DFT results

Q: What does PBEsol give for a monoclinic NbW4(100) slab (C2/m) (19.4 Å film)?
A: The density of states within about 0.2 eV of the Fermi energy is 0.539 states/eV per atom.